DFT results

TlInN$_2$ (P3m1), neutral Tl$_{\mathrm{In}}$ (site 2 of 2), 32-atom supercell by PBEsol → mean outward shift of the defect site's first shell of neighbours 0.072 Å, largest shift of a host atom 0.087 Å
CoNiAl2 (P4/mmm) by PBEsol → density of states within about 0.4 eV of the Fermi level 0.512 states/eV per atom, spin polarisation near the Fermi level 10.04 %, largest spin moment on one atom 0.483 μB
GaAl5P6 (Pmm2) by PET-OMat-S (machine-learned potential) → volume 20.9 Å³ per atom
NbSe2 (P63/mmc), sheet, 5 layers by PBE+D3(BJ) → cleavage energy 0.66 J/m²